{"formula": "NaSbSe2", "sg": "#15", "xc": "r2SCAN+rVV10", "highest hole effective mass in any crystal direction [m_e]": 0.81, "VB1–VB2 splitting at the VBM [eV]": 0.75, "minimum energy separation to the next conduction band for states near the CBM [eV]": 0.00, "smallest energy separation to the next band among states near the valence band maximum [eV]": 0.69, "maximum electron or hole effective mass over all directions [m_e]": 4.46}
{"formula": "CaWO4", "sg": "#88", "xc": "DFT-r2SCAN", "highest hole effective mass in any crystal direction [m_e]": 18.61, "VB1–VB2 splitting at the VBM [eV]": 0.00, "minimum energy separation to the next conduction band for states near the CBM [eV]": 0.16, "smallest energy separation to the next band among states near the valence band maximum [eV]": 0.00}